Computed values

DFT (PBEsol) run on Al3GaP4 (space group P-43m) (remark: doubtful: it includes the strain energy of another functional's geometry) finished: mixing enthalpy with respect to F-43m AlP and F-43m GaP = 2.819 meV atom⁻¹
DFT (PBEsol) run on AlGa3P4 (space group P-43m) finished: mixing enthalpy with respect to F-43m AlP and F-43m GaP = 3.146 meV atom⁻¹